{"compound": "hexagonal Ti₆BTe₂", "space_group": "P6̄2m", "method": "r2SCAN meta-GGA", "atomic volume [Å3/atom]": 16.6}
{"compound": "tetragonal V₅Fe₄Co", "space_group": "P4/mmm", "method": "r2SCAN meta-GGA", "DOS at E_F [per eV per atom]": 0.84}
{"compound": "tetragonal Ba₂Pt₄Zn₃Ge", "space_group": "P4̄m2", "method": "r2SCAN meta-GGA", "calculated energy gap [eV]": 0.00}
{"compound": "tetragonal V₂MoRh₃", "space_group": "P4/mmm", "method": "r2SCAN meta-GGA", "net magnetic moment μ [μB/atom]": 0.00}